Computed values

crystal; case; method; result
aqueous [TaCl(OH)4(H2O)]; octahedral, singlet; ωB97M-V/SMD//B3LYP-D4 with no outer waters; "IAO net charge q(Ta) 1.91 e; Knizia IAO charge on the ligated Cl atom -0.60 e; mean IAO charge of the hydroxo ligands -0.38 e; q_IAO(H2O ligand) 0.19 e; q_IAO(most positive H) 0.443 e"
water-solvated [Ta(C₆H₆O₇)(OH)₃(H₂O)] complex; "distorted octahedral, singlet, ligand bound by 1 alcohol O and 1 carboxyl O, protonated at carboxyl O ×2; ligand, in any protonation state: citrate"; ωB97M-V/SMD//B3LYP-D4 with no outer waters; "IAO net charge q(Ta) 2.00 e; intrinsic atomic orbital charge on the citrate ligand -1.08 e; mean IAO charge of the hydroxo ligands -0.35 e; q_IAO(H2O ligand) 0.13 e; q_IAO(most positive H) 0.437 e"
aqueous [Ta(O2)2(OH)(H2O)3]; "distorted dodecahedral, singlet, ligand bound by 4 O; ligand, in any protonation state: peroxide"; ωB97M-V/SMD//B3LYP-D4 with no outer waters; "IAO net charge q(Ta) 1.92 e; average charge of one O₂ ligand from intrinsic atomic orbital analysis -1.03 e; q_IAO(OH ligand) -0.46 e; IAO charge per coordinated H2O (avg.) 0.20 e; q_IAO(most positive H) 0.443 e"